Computed values

GGA-PBEsol gives Ni₃MgCa₂H₉ [P-3m1, No. 164] a ΔHf of -0.45 eV atom⁻¹.

revPBE predicts that AgMg₃ [Immm, No. 71] (remark: doubtful: it includes the strain energy of another functional's geometry) has a ΔHf of -0.11 eV atom⁻¹.

PET-OMat-S+D3(BJ) (machine-learned potential) gives Ga4Te3S [P3m1] a ΔHf of -0.36 eV atom⁻¹.

PET-MAD-S 1.6+D3(BJ) (machine-learned potential) predicts that HfSSe [P3m1, No. 156] has a ΔHf of -1.72 eV atom⁻¹.

PET-OMat-S (machine-learned potential) predicts that Ir₅Ru [C2/m, No. 12] has a ΔHf of -0.02 eV atom⁻¹.

r²SCAN predicts that TiMo2Si6 [C222] has a ΔHf of -0.47 eV atom⁻¹.

PW91 gives Cu₆SbAsSe₈ [Amm2, No. 38] (remark: doubtful: it includes the strain energy of another functional's geometry) a ΔHf of -0.16 eV atom⁻¹.

GGA-PBEsol predicts that HfCaO₂F₂ [R3m, No. 160] has a ΔHf of -3.74 eV atom⁻¹.

PBE+D3(BJ) gives KRbH₂ [R-3m, No. 166] (remark: doubtful: it includes the strain energy of another functional's geometry) a ΔHf of -0.24 eV atom⁻¹.

GGA-PBE gives alpha-CdSO₄ a ΔHf of -1.32 eV atom⁻¹. When it is measured, the formation enthalpy is -933.4 kJ/mol (single crystal, 298 K).

r2SCAN+D4 predicts that In₆P₄SbAs [C222, No. 21] (remark: doubtful: it includes the strain energy of another functional's geometry) has a ΔHf of -0.31 eV atom⁻¹.

MACE-MPA-0 (machine-learned potential) predicts that TiZrPbCaO₆ [Pm, No. 6] (remark: doubtful: it relaxed to a cell whose proportions differ from the given one's by over 8%) has a ΔHf of -2.91 eV atom⁻¹.

r²SCAN predicts that Ru₂GeSi [P2₁, No. 4] (remark: doubtful: it includes the strain energy of another functional's geometry) has a ΔHf of -0.45 eV atom⁻¹.

DFT-LDA gives a free-standing 2D crystal of Hf₂S₂SeTe [Pm, No. 6] (1 layer) (remark: doubtful: it includes the strain energy of another functional's geometry) a ΔHf of -1.32 eV atom⁻¹.

r2SCAN+SOC gives Ge3Sn [P3m1] (remark: doubtful: it includes the strain energy of another functional's geometry) a ΔHf of 0.07 eV atom⁻¹.

PBE+D3(BJ) gives Pt₆Se₅STe₆ [P31m, No. 157] a ΔHf of -0.37 eV atom⁻¹.